DFT results

At the r²SCAN level, ScZr2C3 (C2/m) shows a magnetization M of 0.00 Bohr magnetons per atom.
At the r²SCAN level, Mg3SnN (Pm-3m) shows a magnetization M of 0.00 Bohr magnetons per atom.
According to r²SCAN+rVV10, NaSiB6 (Cmce) has a magnetization M of 0.00 Bohr magnetons per atom.
At the r²SCAN+rVV10 level, Hf3C2Te (P63/mmc) shows a magnetization M of 0.00 Bohr magnetons per atom.
According to r²SCAN, MgHfN2 (I41/amd) has a magnetization M of 0.00 Bohr magnetons per atom.
At the r²SCAN level, ScPd2Ge (Fm-3m) shows a magnetization M of 0.00 Bohr magnetons per atom.
According to r²SCAN, Er7Ir2Se2 (Imm2) (remark: 4f moments left out) has a magnetization M of 0.00 Bohr magnetons per atom.
According to r²SCAN, PbTi2GeO6 (R3) has a magnetization M of 0.00 Bohr magnetons per atom.
At the r²SCAN level, Cu3ZnGa3 (R3m) shows a magnetization M of 0.00 Bohr magnetons per atom.
At the r²SCAN level, TaCu3Po4 (P-42m) shows a magnetization M of 0.00 Bohr magnetons per atom.
At the r²SCAN+rVV10 level, Hf3TeSe2 (P-62m) shows a magnetization M of 0.00 Bohr magnetons per atom.
At the r²SCAN+rVV10 level, CaPb2SnSe4 (P4/mmm) shows a magnetization M of 0.00 Bohr magnetons per atom.
At the r²SCAN level, HgIn (I41md) shows a magnetization M of 0.00 Bohr magnetons per atom.
At the r²SCAN+rVV10 level, NaLiCa4Sb2O2 (P4/mmm) shows a magnetization M of 0.00 Bohr magnetons per atom.
At the r²SCAN+U level, CaCuO2 (C2/m) shows a magnetization M of 0.00 Bohr magnetons per atom.
According to r²SCAN, PtAg4 (I4/m) has a magnetization M of 0.00 Bohr magnetons per atom.